Calculated properties

Calculations on the reaction Hf* + F* + CH3OH(g) → Hf(OCH3)* + HF(g) at the added Hf atom (originally bonded to 6 F) on HfF$_{4}$(100) with an extra HfF$_{4}$ formula unit (surface unit cell of 1.52 nm²) with ωB97M-V//r2SCAN+rVV10 (remark: not checked against measurements) yield a reaction energy of the ligand's uptake of -0.05 eV.

With r2SCAN+rVV10, we obtain for the reaction Zr(CH3COO)2* + F* + CH3COOH(g) → Zr(CH3COO)3* + HF(g) at the added Zr atom (originally bonded to 6 F) on β-ZrF4(100) with one added ZrF4 unit (1.54 nm² cell) (remark: not checked against measurements; crowded by its periodic images) a reaction energy of the ligand's uptake of -0.47 eV.

With ωB97M-V//r2SCAN+rVV10, we obtain for the reaction Y(HCOO)2* + F* + HCOOH(g) → Y(HCOO)3* + HF(g) at a top Y atom (originally bonded to 8 F) on (010) facet of YF$_{3}$ (surface unit cell of 1.66 nm²) (remark: not checked against measurements; a state may be metastable) a reaction energy of the ligand's uptake of -0.16 eV.

With rev-vdW-DF2//r2SCAN+rVV10, we obtain for the reaction Co(Me2amd)* + H(Me2amd)(g) → Co(Me2amd)2* + H* (on O) (Me2amd = N,N'-dimethylacetamidinate) at a top Co atom (originally bonded to 5 O) on bare CoO(100) surface (surface unit cell of 1.42 nm²) (remark: not checked against measurements; a state may be metastable; crowded by its periodic images; includes a rearrangement of the surface; its electronic state is in doubt) a reaction energy of the ligand's uptake of -1.97 eV.

With HSE06-D3(BJ)//r2SCAN+rVV10, we obtain for the reaction Hf(CO)* + CO(g) → Hf(CO)2* at the added Hf atom (originally bonded to 6 F) on HfF4(100) with one added HfF4 unit (1.52 nm² cell) (remark: not checked against measurements) a reaction energy of the ligand's uptake of -0.31 eV.

With HSE06-D3(BJ)//r2SCAN+rVV10, we obtain for the reaction Co* + F* + CH4(g) → Co(CH3)* + HF(g) at a top Co atom (originally bonded to 5 F) on CoF2(110) (1.25 nm² cell) (remark: not checked against measurements) a reaction energy of the ligand's uptake of 2.26 eV.

Calculations on the reaction Sn* + N2H4(g) → Sn(N2H4)* at a top Sn atom (originally bonded to 5 O and 1 F) on fluorinated rutile SnO2(110), with 9.3 F per nm² (1.29 nm² cell) with r2SCAN+rVV10 (remark: not checked against measurements; a state may be metastable; sensitive to the slab's thickness) yield a reaction energy of the ligand's uptake of -1.22 eV.

Calculations on the reaction Ga(NMe3)* + NMe3(g) → Ga(NMe3)2* at a top Ga atom (originally bonded to 5 F) on GaF3(01-12) at its fivefold site (2.01 nm² cell) with rev-vdW-DF2//r2SCAN+rVV10 (remark: not checked against measurements; a state may be metastable) yield a reaction energy of the ligand's uptake of 0.55 eV.

Calculations on the reaction Al* + pyridine(g) → Al(py)* (py = pyridine) at a top Al atom (originally bonded to 6 F) on 6-fold site of α-AlF$_{3}$(01$\bar{1}$2) (surface unit cell of 1.92 nm²) with ωB97M-V//r2SCAN+rVV10 (remark: not checked against measurements; a state may be metastable) yield a reaction energy of the ligand's uptake of -1.91 eV.

Calculations on the reaction Li* + F* + CH3COOH(g) → Li(CH3COO)* + HF(g) at a top Li atom (originally bonded to 5 F) on LiF(100) (1.18 nm² cell) with rev-vdW-DF2//r2SCAN+rVV10 (remark: not checked against measurements) yield a reaction energy of the ligand's uptake of 0.62 eV.

With r2SCAN+rVV10, we obtain for the reaction NiCl2* + pyridine(g) → NiCl2(py)* (py = pyridine) at the added Ni atom (originally bonded to 3 Ni) on Ni(111) (one adatom) (surface unit cell of 1.30 nm²) (remark: not checked against measurements; a state may be metastable) a reaction energy of the ligand's uptake of -2.21 eV.

Calculations on the reaction Mg(CH3)* + F* + Al(CH3)3(g) → Mg(CH3)2* + AlF(CH3)2(g) at a top Mg atom (originally bonded to 3 O and 3 F) on fluorinated MgO(111), with 13.1 F per nm² (surface unit cell of 1.22 nm²) with RPBE//r2SCAN+rVV10 (remark: not checked against measurements) yield a reaction energy of the ligand's uptake of 1.31 eV.

Calculations on the reaction Ga* + Cl* + iPrOH(g) → Ga(OiPr)* + HCl(g) at a top Ga atom (originally bonded to 3 N and 2 Cl) on (0001) surface of GaN with an Cl : top-Ga ratio of 3 : 4 (surface unit cell of 1.05 nm²) with r2SCAN+rVV10 (remark: not checked against measurements; the polar slab has an unscreened field) yield a reaction energy of the ligand's uptake of 0.37 eV.

Calculations on the reaction AlCl3(py)* + pyridine(g) → AlCl3(py)2* (py = pyridine) at a top Al atom (originally bonded to 3 O) on clean (0001)-oriented α-Al$_{2}$O$_{3}$ slab (surface unit cell of 1.37 nm²) with r2SCAN+rVV10 (remark: not checked against measurements; a state may be metastable; crowded by its periodic images) yield a reaction energy of the ligand's uptake of -0.75 eV.

With ωB97M-V//r2SCAN+rVV10, we obtain for the reaction Sc(py)* + pyridine(g) → Sc(py)2* (py = pyridine) at a top Sc atom (originally bonded to 6 F) on ScF$_{3}$ (100) facet at its site of sixfold coordination (surface unit cell of 1.62 nm²) (remark: not checked against measurements; a state may be metastable) a reaction energy of the ligand's uptake of -1.28 eV.

With r2SCAN+rVV10, we obtain for the reaction ZrBr* + F* + HBr(g) → ZrBr2* + HF(g) at a top Zr atom (originally bonded to 6 F; already out on the surface, 6.4 Å from its lattice site) on fluorinated m-ZrO$_{2}$($\bar{1}$11), F areal density 18.0 × 10¹⁴ cm⁻² (rebuilt surface geometry, in-plane cell area 1.33 nm²) (remark: not checked against measurements; the surface has many rebuilt forms, and lower ones may exist; the surface is metastable, as it has a lower form) a reaction energy of the ligand's uptake of 0.24 eV.